Calculated properties

With PET-MAD-S 1.6 (machine-learned potential), we obtain for NiCuAl2 (Imm2) a volume of 12.7 Å³ per atom.
With MACE-MPA-0 (machine-learned potential), we obtain for MnFeNi6 (Cmmm) (under biaxial strain of +1.5% in the (001) plane) a volume of 11.4 Å³ per atom.